Simulation summary

formula & space group & case & method & remark & tunnel diode peak current density J$_P$ [log₁₀ of A/cm²] \\
\hline
AcN & No. 186 & donors: 5, acceptors: 5, bias: 0.97 & Kwant, on bands from HSE06 with spin-orbit coupling & or less, for an indirect gap, without phonons & -6 \\